DFT results

the reaction CH3N* → CH3* + N* on N/Ti-terminated TiN(100) was studied in harmonic transition-state theory on optB88-vdW//rev-vdW-DF2 (remark: the same calculation in rev-vdW-DF2 missed its lab check on barriers), where its lg(k_fwd/s⁻¹) at 200 °C equals -15.5, its lg(k_fwd/s⁻¹) at 300 °C equals -10.7, its lg(k_fwd/s⁻¹) at 400 °C equals -7.3 and its log10 of the reverse rate constant in s⁻¹ at 300 °C, per site at unit coverages equals -0.4. the reaction Ir(chd)* → Ir(cyclo[CH2CHCHCHCHCH])* + H* on Ir(111) (chd: 1,3-cyclohexadiene) was studied in harmonic transition-state theory on RPBE//rev-vdW-DF2, where its lg(k_fwd/s⁻¹) at 200 °C equals 4.9, its lg(k_fwd/s⁻¹) at 300 °C equals 6.2, its lg(k_fwd/s⁻¹) at 400 °C equals 7.2 and its log10 of the reverse rate constant in s⁻¹ at 300 °C, per site at unit coverages equals 5.6. the reaction Ru(C2H5)(Cp)* → Ru(Cp)* + C2H5* on Ru(10-11) was studied in harmonic transition-state theory on rev-vdW-DF2 (remark: this method missed its lab check on barriers; the barrier may be far too high, as the path may not begin at the reactant's lowest pose), where its lg(k_fwd/s⁻¹) at 200 °C equals 4.3, its lg(k_fwd/s⁻¹) at 300 °C equals 5.9, its lg(k_fwd/s⁻¹) at 400 °C equals 6.9 and its log10 of the reverse rate constant in s⁻¹ at 300 °C, per site at unit coverages equals 2.2. Within harmonic transition-state theory on optB88-vdW//rev-vdW-DF2, SiF₂CH₃(a) → CH₃(a) + SiF₂(a) at the Si-terminated MoSi₂(112) surface, tetragonal polymorph (remark: the same calculation in rev-vdW-DF2 missed its lab check on barriers; only an estimate, as no saddle converged) is found to have a lg(k_fwd/s⁻¹) at 200 °C of 1.9, a lg(k_fwd/s⁻¹) at 300 °C of 3.6, a lg(k_fwd/s⁻¹) at 400 °C of 4.9 and a log10 of the reverse rate constant in s⁻¹ at 300 °C, per site at unit coverages of 3.8. the Al(C₂H₅)I₂* fragmentation step giving AlI₂* + C₂H₅* on an Al₃Sc(111) slab with an Al/Sc mixed termination was studied in harmonic transition-state theory on rev-vdW-DF2 (remark: this method missed its lab check on barriers), where its lg(k_fwd/s⁻¹) at 200 °C equals 0.8, its lg(k_fwd/s⁻¹) at 300 °C equals 2.9, its lg(k_fwd/s⁻¹) at 400 °C equals 4.3, its log10 of the reverse rate constant in s⁻¹ at 300 °C, per site at unit coverages equals 7.2 and its log10 of the reaction probability per incident gas molecule at 300 °C equals 0.0. Within harmonic transition-state theory on RPBE//rev-vdW-DF2, the reaction Ti(CH3CH(CH2)CH3)Br3* → TiBr3* + CH3CH(CH2)CH3* on Al-terminated γ-TiAl(110) is found to have a lg(k_fwd/s⁻¹) at 200 °C of 9.6, a lg(k_fwd/s⁻¹) at 300 °C of 10.1 and a lg(k_fwd/s⁻¹) at 400 °C of 10.5. Within harmonic transition-state theory on r2SCAN+rVV10//rev-vdW-DF2, the reaction Ni(tmeda)Cl2* → NiCl2* + tmeda* on Si-terminated NiSi2(111) (tmeda: tetramethylethylenediamine) (remark: the same calculation in rev-vdW-DF2 missed its lab check on barriers; may be bound too weakly, as this method favours another spin; the path may rise further; a lower path, on which other bonds change too, may exist; it probably has a faster way to split; only an estimate, as no saddle converged) is found to have a lg(k_fwd/s⁻¹) at 200 °C of 1.8, a lg(k_fwd/s⁻¹) at 300 °C of 3.5, a lg(k_fwd/s⁻¹) at 400 °C of 4.8, a log10 of the reverse rate constant in s⁻¹ at 300 °C, per site at unit coverages of -2.2 and a log10 of the reaction probability per incident gas molecule at 300 °C of -1.8. Within harmonic transition-state theory on r2SCAN+rVV10//rev-vdW-DF2, the reaction Si(CH3)2* → SiCH3* + CH3* on Co(0001) (remark: the same calculation in rev-vdW-DF2 missed its lab check on barriers) is found to have a lg(k_fwd/s⁻¹) at 200 °C of 5.6, a lg(k_fwd/s⁻¹) at 300 °C of 6.8, a lg(k_fwd/s⁻¹) at 400 °C of 7.6 and a log10 of the reverse rate constant in s⁻¹ at 300 °C, per site at unit coverages of 6.3. Within harmonic transition-state theory on rev-vdW-DF2, the reaction cyclo[CCHCHCHCH]* → CHCHCHCHC* on Ni/Si-terminated NiSi(010) (axes b < a < c) (remark: this method missed its lab check on barriers) is found to have a lg(k_fwd/s⁻¹) at 200 °C of -2.0, a lg(k_fwd/s⁻¹) at 300 °C of 0.5 and a lg(k_fwd/s⁻¹) at 400 °C of 2.2. Within harmonic transition-state theory on rev-vdW-DF2, the IrH(PF₃)₃* → IrH(PF₃)₂* + PF₃* step on the Si-terminated IrSi(011) surface, indexed with b < a < c (remark: this method missed its lab check on barriers) is found to have a lg(k_fwd/s⁻¹) at 200 °C of 4.0, a lg(k_fwd/s⁻¹) at 300 °C of 5.7, a lg(k_fwd/s⁻¹) at 400 °C of 6.9 and a log10 of the reverse rate constant in s⁻¹ at 300 °C, per site at unit coverages of -1.4. the reaction Al(dmap)(CH3)* → Al(CH3)* + dmap* on Ni(111) (dmap: 1-dimethylamino-2-propoxide) was studied in harmonic transition-state theory on rev-vdW-DF2 (remark: this method missed its lab check on barriers), where its lg(k_fwd/s⁻¹) at 200 °C equals 3.9, its lg(k_fwd/s⁻¹) at 300 °C equals 5.4, its lg(k_fwd/s⁻¹) at 400 °C equals 6.5 and its log10 of the reverse rate constant in s⁻¹ at 300 °C, per site at unit coverages equals 7.7. ligand loss from Mo((CH₃)₃CN)2* to give Mo((CH₃)₃CN)* and (CH₃)₃CN* on Mo(321) was studied in harmonic transition-state theory on rev-vdW-DF2 (remark: this method missed its lab check on barriers), where its lg(k_fwd/s⁻¹) at 200 °C equals 6.4, its lg(k_fwd/s⁻¹) at 300 °C equals 7.6, its lg(k_fwd/s⁻¹) at 400 °C equals 8.4 and its log10 of the reverse rate constant in s⁻¹ at 300 °C, per site at unit coverages equals 6.3.